Relaxed structures from a DFT study of the aqueous cleavage of the Hf-O bond of Hf(OH)3-OHf(OH)3 (a cluster model of HfO2) by HF; 4 further explicit waters

They can include metastable forms and fragments. Learned potentials proposed many of the starting structures.

The reactants' complex (1 F, 15 H, 2 Hf and 11 O atoms, singlet), relaxed in B3LYP-D4 in a continuum of water:
29
pbc="F F F"
O 1.339 0.295 0.82
Hf 0.269 -1.665 0.649
O -1.581 -0.399 0.797
O 2.024 -2.61 0.682
O 0.13 -1.175 -1.397
Hf -0.024 0.738 -2.521
O -0.141 -0.526 -4.1
O 1.784 1.128 -1.629
O -0.129 2.416 -3.532
F -1.466 0.477 3.247
O 0.147 -1.351 2.848
O -0.815 -3.336 0.623
O 0.237 2.207 2.319
O -1.684 1.048 -1.361
H 1.596 0.69 -0.069
H -1.694 0.248 0.031
H 2.919 -2.256 0.761
H -0.222 -0.169 -4.996
H 2.184 2.001 -1.753
H -0.16 3.219 -4.058
H 0.819 2.53 3.023
H -0.518 -0.619 3.142
H 0.962 1.036 1.376
H 0.075 -1.944 -1.986
H -1.774 -3.456 0.621
H -0.006 -2.135 3.397
H -0.436 1.628 2.771
H -2.132 1.905 -1.371
H -1.703 0.072 1.664

The products' complex (1 F, 15 H, 2 Hf and 11 O atoms, singlet), relaxed in B3LYP-D4 in a continuum of water:
29
pbc="F F F"
O 1.542 1.975 0.053
Hf -0.47 2.202 -0.513
O -0.485 4.144 -1.006
O 0.006 0.818 -1.986
O -0.833 1.719 1.455
Hf 1.09 -2.116 0.967
O 2.011 -0.117 1.439
O 1.12 -1.286 -1.094
O -0.771 -0.918 1.128
F 1.252 -2.36 2.939
O -0.152 -3.645 0.575
O -2.442 1.806 -1.049
O -2.762 -0.845 -0.63
O 2.781 -3.038 0.475
H 2.223 2.021 -0.633
H 0.249 4.74 -0.804
H -0.692 0.589 -2.618
H 2.077 0.159 2.366
H 0.653 -0.439 -1.454
H -0.75 0.054 1.373
H -2.569 -1.301 -1.463
H -1.111 -3.65 0.701
H 1.829 0.733 0.881
H -1.711 1.918 1.812
H -3.161 2.292 -0.62
H 1.909 -1.436 -1.635
H -1.512 -0.998 0.459
H 3.373 -3.15 -0.278
H -2.698 0.129 -0.842

An intermediate (1 F, 15 H, 2 Hf and 11 O atoms, singlet), relaxed in B3LYP-D4 in a continuum of water:
29
pbc="F F F"
O -0.295 -2.404 -1.221
Hf -0.244 -0.271 -2.023
O -0.185 1.761 -2.216
O -1.992 -0.573 -2.972
O -1.078 0.048 -0.052
Hf -0.59 -0.412 2.046
O 1.413 -0.022 1.651
O -0.271 -0.749 4.02
O -0.62 1.873 2.22
F -2.556 -0.184 2.451
O 1.718 -0.207 -0.876
O 0.942 -0.885 -3.535
O 0.297 3.12 0.077
O -0.526 -2.346 1.356
H -0.359 -2.473 -0.208
H 0.207 2.193 -2.988
H -2.392 -1.425 -3.193
H 1.873 0.746 2.018
H 0.608 -0.85 4.411
H -1.469 2.284 2.444
H 1.259 3.22 0.137
H 2.369 -0.898 -1.07
H 0.419 -2.996 -1.504
H -1.807 0.685 -0.109
H 1.898 -1.027 -3.522
H 1.661 -0.125 0.144
H -0.273 2.359 1.407
H -0.147 -3.064 1.882
H 0.14 2.622 -0.773

An intermediate (1 F, 15 H, 2 Hf and 11 O atoms, singlet), relaxed in B3LYP-D4 in a continuum of water:
29
pbc="F F F"
O -0.678 -0.809 2.687
Hf -0.808 -1.69 0.837
O 1.441 -2.036 1.197
O -1.081 -3.681 0.821
O -0.129 -0.74 -0.734
Hf -0.187 0.933 -1.839
O 1.824 1.359 -1.682
O -0.149 0.045 -3.647
O -2.448 0.629 -1.555
F -0.837 2.722 -2.563
O 2.807 0.158 0.505
O -2.714 -1.054 0.43
O 0.95 1.332 2.218
O -0.391 2.121 0.11
H -1.489 -0.501 3.117
H 1.733 -2.329 2.074
H -0.897 -4.274 0.079
H 2.39 1.266 -2.462
H -0.239 0.5 -4.495
H -3.036 1.398 -1.502
H 1.717 0.935 1.749
H 3.774 0.206 0.522
H 2.51 0.597 -0.346
H -2.682 0.015 -0.789
H -3.537 -1.343 0.847
H 2.017 -1.258 0.945
H 0.387 0.557 2.478
H -0.368 3.088 0.056
H 0.122 1.856 0.94

An intermediate (1 F, 15 H, 2 Hf and 11 O atoms, singlet), relaxed in B3LYP-D4 in a continuum of water:
29
pbc="F F F"
O 0.401 -1.147 1.679
Hf 0.212 -2.03 -0.454
O -0.169 -2.928 -2.232
O -1.985 -2.124 0.196
O -0.355 -0.16 -0.986
Hf 0.135 1.686 -0.597
O 2.337 1.067 -0.906
O 0.611 1.418 1.408
O 1.02 3.811 -0.111
F 0.364 2.471 -2.445
O 2.199 -1.525 -0.754
O 0.467 -3.776 0.585
O -3.174 0.192 0.739
O -1.798 2.293 -0.281
H 1.098 -1.523 2.237
H 0.906 4.56 -0.718
H -2.443 -1.252 0.394
H 2.394 0.052 -0.855
H 1.387 1.818 1.822
H -0.163 -3.887 -2.356
H -2.221 -2.737 0.909
H 2.925 -2.027 -0.359
H 0.532 -0.141 1.672
H -4.074 0.232 0.383
H 0.4 -3.979 1.526
H 2.744 1.323 -1.748
H 0.971 4.174 0.788
H -2.706 0.986 0.358
H -2.016 3.153 0.106

An intermediate (1 F, 15 H, 2 Hf and 11 O atoms, singlet), relaxed in B3LYP-D4 in a continuum of water:
29
pbc="F F F"
O -0.873 -2.627 -2.513
Hf -0.076 -0.848 -1.953
O 0.635 1.323 -1.524
O -2.098 0.231 -2.064
O -0.55 -0.866 0.014
Hf 0.19 -0.266 1.716
O 2.196 -1.2 1.065
O 1.312 0.402 3.668
O 1.083 1.477 1.024
F 0.065 -1.924 2.861
O 1.846 -1.473 -1.498
O 0.199 -0.233 -3.885
O -2.93 1.456 0.142
O -1.562 0.615 2.317
H 1.497 1.339 3.844
H 1.379 1.64 -2.057
H -2.241 0.845 -2.8
H 2.427 -2.058 1.453
H 1.124 -0.009 4.527
H 0.882 1.467 -0.551
H -2.421 0.69 -1.231
H 2.585 -1.379 -2.115
H -1.155 -3.294 -1.872
H -2.46 1.154 0.969
H 0.285 0.643 -4.281
H 2.166 -1.339 0.057
H 1.978 1.743 1.277
H -1.611 1.188 3.096
H -3.872 1.302 0.312

An intermediate (1 F, 15 H, 2 Hf and 11 O atoms, singlet), relaxed in B3LYP-D4 in a continuum of water:
29
pbc="F F F"
O -0.525 -1.948 -0.609
Hf 0.635 -0.505 -1.925
O 1.41 1.168 -2.715
O -1.273 -0.063 -2.644
O -0.045 1.065 -0.017
Hf -0.229 0.46 2.407
O 1.951 0.176 1.868
O -0.274 0.185 4.389
O -2.167 0.763 1.998
F 0.401 2.363 2.649
O 2.109 -0.814 -0.471
O 1.184 -1.912 -3.215
O -2.482 1.491 -0.885
O -0.241 -1.558 1.897
H -1.473 -2.03 -0.794
H 2.182 1.674 -2.431
H -1.871 -0.777 -2.909
H 2.077 -0.241 0.929
H -0.526 -0.64 4.827
H 0.562 1.819 -0.103
H -2.16 0.926 -1.651
H 2.738 -1.545 -0.551
H -0.431 -1.822 0.406
H -0.947 1.403 -0.304
H 1.645 -1.823 -4.06
H 2.506 0.97 1.899
H -2.525 0.994 1.123
H 0.496 -2.13 2.155
H -2.726 2.35 -1.263

The products' complex (1 F, 15 H, 2 Hf and 11 O atoms, singlet), relaxed in B3LYP-D4 in a continuum of water:
29
pbc="F F F"
O 0.885 1.133 1.29
Hf 0.152 2.24 -0.306
O 1.681 3.552 -0.455
O 0.84 0.966 -1.768
O -1.576 0.789 -0.103
Hf 0.269 -2.879 0.063
O -0.795 3.422 1.476
O 0.326 -1.545 -1.766
O -1.207 -1.576 0.768
F 2.069 -3.671 -0.418
O 0.17 -4.002 1.735
O 1.649 -1.264 0.801
O -1.165 3.374 -1.345
O -0.854 -4.077 -1.114
H 0.541 1.146 2.193
H 2.559 3.424 -0.073
H 1.648 1.172 -2.257
H -1.636 3.879 1.315
H 0.539 -0.544 -1.771
H -1.442 -0.172 0.243
H 1.351 -0.301 0.991
H -0.538 -4 2.392
H -0.869 3.017 2.355
H -2.262 0.766 -0.786
H 2.572 -1.238 0.507
H -0.285 -1.715 -2.498
H -1.483 -1.614 1.694
H -1.075 -3.933 -2.043
H -2.063 3.65 -1.12

The reactants' complex (1 F, 15 H, 2 Hf and 11 O atoms, singlet), relaxed in B3LYP-D4 in a continuum of water:
29
pbc="F F F"
O 2.961 0.324 2.619
Hf 1.251 0.335 1.547
O 1.899 -1.226 0.319
O 2.062 1.835 0.196
O -0.472 0.71 0.267
Hf -1.677 -0.53 -1.034
O -3.362 0.402 -0.437
O -1.56 -2.004 0.402
O -1.031 1.101 -2.445
F 1.154 2.207 -2.017
O 0.356 1.477 2.984
O 0.008 -1.353 2.35
O -2.523 -1.472 -2.572
O 0.336 -1.389 -1.691
H -1.486 -2.935 0.148
H 0.747 -0.968 -2.462
H 1.677 2.004 -0.775
H -3.433 0.936 0.366
H -0.632 -1.688 1.623
H -1.128 0.952 -3.398
H -0.125 1.561 -2.29
H -0.601 1.58 3.071
H 3.148 0.876 3.39
H 3.009 2.043 0.206
H -0.54 -1.126 3.118
H -0.735 1.642 0.242
H -2.355 -1.823 -3.454
H 1.022 -1.348 -0.929
H 2.033 -2.123 0.656
